Computed values

formula & symmetry & case & theory & remark & base-10 logarithm of the solid solubility of helium at 100 °C in atoms per matrix atom & base-10 logarithm of the solid solubility of helium at 400 °C in atoms per matrix atom & base-10 logarithm of the solid solubility of helium at 800 °C in atoms per matrix atom \\
\hline
TiN & Fm-3m & interstitial He, under 1 bar of He, if no compound forms & r2SCAN meta-GGA & not checked against measurements & -75.8 & -45.0 & -30.7 \\
W (wolfram) & No. 229 & He–vacancy complex, He atmosphere, P = 1 bar, vacancy fraction at its equilibrium value, no compounds assumed to form & r2SCAN meta-GGA & not checked against measurements & -77.2 & -45.6 & -30.9 \\
Cu (copper) & No. 225 & He–vacancy complex, He atmosphere, P = 1 bar, vacancy fraction at its equilibrium value, no compounds assumed to form & RPBE on rescaled r2SCAN geometries & not checked against measurements & -40.5 & -25.1 & -17.9 \\
Mo & Im-3m & interstitial He, under 1 bar of He, if no compound forms & RPBE on rescaled r2SCAN geometries & not checked against measurements & -80.0 & -46.7 & -31.3 \\